First-principles data

Compound	Symmetry	System	Theory	Remark	Result	expt.
Mo2VS4Se2	P3m1	-	HSE06+D3(BJ)	doubtful	calculated bandgap 0.89 eV	-
cadmium indium sulfide (CdIn2S4)	R3m	in the ZnIn2S4 lattice	CAM-B3LYP	-	calculated smallest direct gap 3.396 eV	unstrained CdIn2S4 (spinel, Fd-3m): smallest direct gap = 2.62 eV (300 K, allowed transition, optical)
Cu4LaSn2	I4/mcm	-	hybrid DFT (HSE06)	-	DOS within ~0.4 eV of E_F 0.225 states/eV per atom; arithmetic mean of the Voigt and Reuss shear moduli 40.11 GPa; Hill-averaged Young's modulus 105.0 GPa; elastic tensor component C11 150.9 GPa; elastic tensor component C12 60.74 GPa; elastic tensor component C13 47.18 GPa	-
Cu2HgGa2S5	Cm	-	MACE-MPA-0 (machine-learned potential)	-	lowest optical-branch frequency at the BZ center (negative for an imaginary mode) 31.02 1/cm	-
Al2NbNi4Sc	P-6m2	-	DFT (r2SCAN)	-	elastic tensor component C33 239.6 GPa; elastic tensor component C44 54.18 GPa; Poisson's ratio from the Hill-averaged bulk and shear moduli 0.315; longitudinal wave velocity of the polycrystalline aggregate 6.162 km s⁻¹; polycrystalline transverse sound velocity 3.204 km s⁻¹; elastic Debye temperature θ_D 444.2 K	-
CrMnPt4Al2	P4/mmm	-	DFT-PBEsol	not the ground state	longitudinal wave velocity of the polycrystalline aggregate 4.746 km s⁻¹; polycrystalline transverse sound velocity 2.408 km s⁻¹; elastic Debye temperature θ_D 332.0 K	-
GaMgPd6	P4/mmm	-	MACE-MPA-0 (machine-learned potential)	-	elastic tensor component C44 64.38 GPa; Poisson's ratio from the Hill-averaged bulk and shear moduli 0.359; longitudinal wave velocity of the polycrystalline aggregate 4.213 km s⁻¹; polycrystalline transverse sound velocity 1.978 km s⁻¹; elastic Debye temperature θ_D 265.4 K	-
Cd3Mg5Se4Te4	R3m	-	PET-OMat-S (machine-learned potential)	-	arithmetic mean of the Voigt and Reuss shear moduli 13.24 GPa; Hill-averaged Young's modulus 35.63 GPa; elastic tensor component C11 59.86 GPa; elastic tensor component C12 29.44 GPa; elastic tensor component C13 25.43 GPa; elastic tensor component C33 65.26 GPa	-
Zr2SOH2Br2	Pm	-	DD-r²SCANH	-	E_onset (α = 10 μm⁻¹) 3.990 eV; optical reflectance for 589 nm light 18.09 %; RI at 589 nm 2.480; k (589 nm) 0.000; RI at 193 nm 2.691; k (193 nm) 1.576	-
TaNbS4	R3m	-	SCAN+rVV10	-	calculated bandgap 0.00 eV	-
Ag10HfTi	I4/mmm	uniaxial strain ∥ [001]: -1%	MACE-MPA-0 (machine-learned potential)	-	atomic volume 18.2 Å^3/atom	-
americium oxychloride (AmOCl)	P4/nmm	uniaxial strain ∥ [110]: +2.25%	DFT-PBEsol	doubtful	calculated bandgap 0.00 eV	-
Ag4Sn	R-3m	-	hybrid DFT (HSE06)	-	calculated bandgap 0.00 eV	-
LiO6Ti2Y	R3	-	DFT (r2SCAN)	doubtful	electron band mass 2.62 m0	-
Au6BiGa	Pmm2	-	PET-MAD-S 1.6 (machine-learned potential)	doubtful: it relaxed to a cell whose proportions differ from the given one's by over 8%	formation enthalpy 0.02 eV atom⁻¹	-
AsSb2Se4	R-3m	-	hybrid DFT (HSE06)	-	DOS within ~0.2 eV of E_F 0.335 states/eV per atom	-